Simulation summary

CaAs (space group P-62m) / HSE06 hybrid DFT / computed smallest valence-to-conduction band separation at the same k-point: 1.60 eV / computed energy gap including spin-orbit interaction: 0.29 eV / computed min. direct gap (incl. SOC): 1.48 eV
Ba₂TeO₅ (space group C2/c) / HSE06 hybrid DFT / computed smallest valence-to-conduction band separation at the same k-point: 4.34 eV / computed energy gap including spin-orbit interaction: 4.34 eV / computed min. direct gap (incl. SOC): 4.34 eV